* monoclinic ordered Sc3As2Te0.5S0.5 [C2/m]: DFT (r2SCAN) polycrystalline transverse sound velocity 3.534 km/s, Debye temperature (elastic) 423.1 K
* tetragonal Co4CuTi5 [P4/mmm]: DFT (PBEsol) polycrystalline transverse sound velocity 2.432 km/s, Debye temperature (elastic) 348.3 K